{"formula": "ZnTe", "sg": "F-43m", "case": "Sb on Te's site, charge -1, no free-carrier scattering, 1e20 defects/cm³", "xc": "r²SCAN + T-matrix and Boltzmann transport", "remark": "this method missed its lab check on dopants that give free carriers; the change in the bonds probably reaches beyond the atoms calculated", "lattice thermal conductivity at room temperature with defect scattering from the mass difference only [W/(m·K)]": 18.1}
{"formula": "amorphous In-Ga oxide (In:Ga = 3:1)", "case": "O atom (bonded to 4 In; 3.38 Å from the defect) at an O vacancy holding one H (charge +1; as H on metal; the missing O was bonded to 3 In and 1 Ga; nearest metals Ga at 1.8 Å, In at 2.2 Å, In at 2.3 Å, In at 2.8 Å and Ga at 3.4 Å)", "xc": "LAK on r²SCAN geometries", "remark": "such values missed their lab check; a learned potential made the glass", "oxygen-17 quadrupolar coupling C_Q [MHz]": -2.21}